{"compound": "Zn₅Cd₃S₂Te₆", "space_group": "Cm, monoclinic", "system": "neutral oxygen at an interstitial site, 32-atom host supercell, chemical potentials taken from the elemental phases", "method": "DFT-PBEsol", "energy of formation [eV]": -0.7}
{"compound": "VW2MoSi8", "space_group": "P4/mmm", "system": "neutral Si-on-Mo antisite, 48-atom cell, from the pure elements", "method": "DFT-r2SCAN", "energy of formation [eV]": 5.7}
{"compound": "intermetallic Fe₄Co₃Ni", "space_group": "R3̄m, rhombohedral", "system": "neutral nickel-site vacancy, 32-atom host supercell, chemical potentials taken from the elemental phases", "method": "MACE-MPA-0 (machine-learned potential)", "energy of formation [eV]": 1.5}
{"compound": "intermetallic Mg₂Pt₉Ni", "space_group": "P4/mmm, tetragonal", "system": "neutral antisite platinum on the magnesium sublattice, 48-atom host supercell, chemical potentials taken from the elemental phases", "method": "DFT-r2SCAN", "energy of formation [eV]": 2.3}